MACE-MPA-0 (machine-learned potential) gives LaTiGe (space group P4/nmm, #129) a formation enthalpy of -0.64 eV/atom.

optB86b-vdW gives Y3NiZn2Al3 (space group P-62m, #189) (remark: doubtful: it includes the strain energy of another functional's geometry) a formation enthalpy of -0.57 eV/atom.

PET-OMat-S (machine-learned potential) gives V3B3C (space group Cmcm, #63) a formation enthalpy of -0.70 eV/atom.

PBEsol predicts that Nb2Fe3Al (space group P63/mmc, #194) has a formation enthalpy of -0.30 eV/atom.

PBEsol gives Ir4Pt2AlCo5 (space group I4/mmm, #139) (remark: doubtful) a formation enthalpy of -0.12 eV/atom.

PBEsol predicts that Ca2Li8AsP3 (space group Pm, #6) has a formation enthalpy of -0.84 eV/atom.

r2SCAN+rVV10+SOC gives Sb6S4Te5 (space group Cm) (remark: doubtful: it includes the strain energy of another functional's geometry) a formation enthalpy of -0.17 eV/atom.

PBEsol gives Y4Ag (space group I4/mmm, #139) a formation enthalpy of -0.10 eV/atom.

optPBE-vdW gives MoNi2Si3 (space group Pmc21, #26) a formation enthalpy of -0.39 eV/atom.

HSE06 gives FePtNi (space group C2, #5) (remark: doubtful: it includes the strain energy of another functional's geometry) a formation enthalpy of -0.39 eV/atom.

r2SCAN gives tetragonal CaWO4 a formation enthalpy of -2.88 eV/atom. Experiment gives it a formation enthalpy of -1645.2 kJ/mol (single crystal, 298 K).

SevenNet-0 (machine-learned potential) gives YZrBi (space group I4/mmm) a formation enthalpy of -0.56 eV/atom.

LDA predicts that PtPdCu2 (space group Fm-3m, #225) (remark: doubtful: it includes the strain energy of another functional's geometry) has a formation enthalpy of -0.08 eV/atom.

r2SCAN+D3(BJ) gives Ru2RhAl3 (space group P4/mmm, #123) a formation enthalpy of -0.90 eV/atom.

r2SCAN predicts that Pt6Cu5Al (space group Cmmm, #65) has a formation enthalpy of -0.38 eV/atom.

HSE06 predicts that Sr2PdSn3 (space group Fmmm, #69) has a formation enthalpy of -0.71 eV/atom.